{"formula": "alpha-cristobalite SiO2 (101) surface carrying 4.9 × 10¹⁴ single silanols/cm²", "case": "band of the rock of CH2 bonded to C and O (the highest in wavenumber of 3 such; one mode per cell) at the reacting site after the step O-HfCl3* + glycol → O-HfCl2(OCH2CH2OH)* + HCl (earlier: HfCl4 binds at O-H and loses Cl as HCl), 1.6 nm² cell", "xc": "r2SCAN+rVV10", "remark": "such values missed their lab check in r2SCAN+rVV10; the product may have lower forms", "harm. freq. [1/cm]": 1121}